Calculated properties

Task: estimate the r2SCAN+rVV10 result for the reaction SiH2Cl* → SiH2* + Cl* (decomposition of an adsorbed fragment; the group's Cl moves to a surface Si atom that is three or more bonds from its site, and its Si atom bonds to a surface Si atom that is two bonds from its site) at the two atoms of one dimer (Si-SiH2Cl and Si-Cl) on otherwise clean Si(001)-2×1, strained by +3.0% in its plane (2.51 nm² cell) (remark: not checked against measurements; a bare dimer is flat rather than buckled in some state; on this stretched face a flat dimer may be lower).
Answer: reaction energy into the product at the optimal site identified -0.85 eV

Task: estimate the r2SCAN+rVV10//rev-vdW-DF2 result for H transfer to the surface, SiH$_{2}$OC(CH$_{3}$)(CHC(CH$_{3}$)(O))* → SiHOC(CH$_{3}$)(CHC(CH$_{3}$)(O))* + H*, on Ni/Si-terminated NiSi(111) (remark: not checked against measurements).
Answer: reaction energy for separately adsorbed reactants and products -0.32 eV

Task: estimate the rev-vdW-DF2//r2SCAN+rVV10 result for the reaction MoCl5 → MoCl4* + Cl* at a full inhibitor layer of trimethoxy(propyl)silane (bound by Si(nPr)(OMe)3 → SiC5H13O2* + CH3O*; 1.3 per nm²) on clean (001) surface of C54-type TiSi$_{2}$ (slab cell with a surface area of 1.57 nm²) (remark: not checked against measurements; other bonds change too; the inhibitors move aside, over an unknown barrier; the slab has a lower form).
Answer: E(adsorbed products) − E(separated reactants) -5.28 eV

Task: estimate the RPBE//rev-vdW-DF2 result for the reaction BHCl* → BCl* + H* on Mo(110) (remark: not checked against measurements).
Answer: reaction energy for separately adsorbed reactants and products -0.21 eV

Task: estimate the r2SCAN+rVV10 result for the reaction Si-O + HCl → Si-Cl + H-O of one molecule with one Si-O bond in SiO$_{2}$ with an amorphous structure (for one representative 1.62 Å Si–O bond, attacked Si coordinated by 4 O, leaving O by 2 Si, Si–O–Si angle 142°) (remark: this method missed its lab check on reaction energies; a learned potential made the glass).
Answer: reaction energy ΔE referenced to the isolated molecule and the bare glass, negative if favorable 1.19 eV

Task: estimate the r2SCAN+rVV10//rev-vdW-DF2 result for the reaction Ru(dmpd)* + O* → Ru* + CH3C(CH2)CHC(CH2)(CH3)O* on Ru(10-15) (dmpd: 2,4-dimethylpentadienyl) (remark: this method puts whole depositions too far uphill).
Answer: reaction energy for separately adsorbed reactants and products 1.68 eV

Task: estimate the rev-vdW-DF2 on r2SCAN+rVV10 geometries result for the reaction Si-H + HCl → Si-Cl + H2 of one molecule with one Si-H bond in non-crystalline SiCN hydrogenated to 39 at.% H (cell formula Si$_{36}$N$_{22}$C$_{28}$H$_{54}$) (minimum from a search over such bonds) (remark: the same calculation in r2SCAN+rVV10 missed its lab check on reaction energies; the glass is a bond-switching model).
Answer: reaction energy (relative to the gas-phase molecule and pristine glass, by-product in the gas phase, negative if exothermic) -1.19 eV

Q: What does r2SCAN+rVV10//rev-vdW-DF2 give for CH$_{3}$C(CH$_{3}$)NCH* → CH$_{3}$C(CH$_{2}$)NCH* + H* on the Si-terminated CoSi$_{2}$(111) surface (remark: not checked against measurements)?
A: The reaction energy for separately adsorbed reactants and products is 0.15 eV.

Task: estimate the r2SCAN+rVV10 result for the etch step *RhBr + *Br → RhBr2(g) (the Rh is an adatom, and takes Br from the terrace) on Rh(111) with 1.0 Br per nm² on its terrace (0.99 nm² cell) (remark: not checked against measurements; r2SCAN+rVV10's magnetism here may be an artefact).
Answer: ΔE$_{rxn}$ before desorption of the products -0.21 eV

Q: What does RPBE//rev-vdW-DF2 give for the reaction cyclo[CH(SiH)CHCHCHCH]* → cyclo[CH(Si)CHCHCHCH]* + H* on Si-terminated Mo3Si(110) (remark: not checked against measurements)?
A: The reaction energy for separately adsorbed reactants and products is 0.38 eV.

Task: estimate the RPBE//rev-vdW-DF2 result for the surface dissociation step Ti(NH$_{3}$)* + * → Ti(NH$_{2}$)* + H* on N/Ti-terminated TiN(100) (remark: this method puts whole depositions too far uphill).
Answer: reaction energy for separately adsorbed reactants and products -0.27 eV

Q: What does HSE06-D3(BJ)//r2SCAN+rVV10 give for the reaction O-H* + AlMe3 → O-AlMe2* + CH4 (AlMe3 = trimethylaluminium) at a full inhibitor layer of acetic acid (bound by AcOH + OH* → C2H3O2* + H2O; 5.4 per nm²), less one molecule per cell, on amorphous Al$_{2}$O$_{3}$ with 7.2 OH/nm² (slab cell with a surface area of 1.11 nm²) (remark: not checked against measurements; one patch of a glass that a learned potential made; the reference layer relaxed to a lower form; the slab has a lower form)?
A: The E(adsorbed products) − E(separated reactants) is -2.40 eV and the overall reaction energy, separated reactants to separated products is -2.27 eV.